Computed values

Within DFT-r2SCAN, La₂Ti₂O₅S₂ (I4/mmm, No. 139) (gap: HSE06, wavelength: 589, thickness: 500) is found to have a theoretical EP at the smallest direct gap of 0.01 eV.